DFT results

DFT (PBEsol) run on interstitial N at the (101) twin boundary in MnP-type NiSi, one solute atom per 1.01 nm² (remark: not checked against measurements) finished: E_seg at the most stable site, relative to a bulk NiSi interstitial site (negative = bound) = -1.12 eV